{"formula": "amorphous-phase SiO2", "case": "one HCl molecule, at one cell's limiting aperture, a ring window of 9 Si and 9 O atoms, centered 2.51 Å from the closest atom of the undeformed glass, nearest contact H–O 1.70 Å", "xc": "r2SCAN+rVV10", "remark": "a learned potential made the glass", "length of the activated jump [Å]": 3.7, "maximum displacement of any glass atom between the initial and final states of the hop [Å]": 0.2, "single-hop migration barrier from the shallower site (coarser settings) [eV]": 0.13, "energy barrier for that single jump from its lower-energy side at coarser settings [eV]": 0.44}